DFT results

formula & case & theory & remark & ²H C_Q [MHz] & electric-field-gradient (EFG) asymmetry η \\
\hline
a-InGaZnO$_{4}$ obtained at a quenching rate of 3 K ps⁻¹ & H atom (neighbours Ga at 1.66 Å (which has 3 O), In at 1.98 Å (5 O); nearest O at 2.63 and 2.69 Å) at an O vacancy holding two H (charge 0; as two H on metals; the missing O was bonded to 2 In and 1 Ga; nearest metals Ga at 1.9 Å, In at 2.0 Å, In at 2.5 Å, Zn at 3.1 Å and Ga at 3.4 Å) & r²SCAN & such values missed their lab check, which had only other elements; a learned potential made the glass & 0.068 & 0.32 \\